DFT results

r2SCAN with HSE06 band edges gives Ga vacancy in Cu2Ga2SeS3 (C2) (remark: further charges may be stable) a number of singly occupied orbitals in the 0 charge state of 1, a number of singly occupied orbitals in the -2 charge state of 1 and a number of singly occupied orbitals in the -3 charge state of 0.00.
r2SCAN+rVV10 with HSE06 band edges gives a P atom occupying a Se lattice site (PSe) in tetragonal BaSe3 (#113) (Wyck. 2c, x/a = 0, y/b = 0.5, z/c = 0.17) a number of singly occupied orbitals in the +1 charge state of 0.00, a number of singly occupied orbitals in the 0 charge state of 1 and a number of singly occupied orbitals in the -1 charge state of 0.00.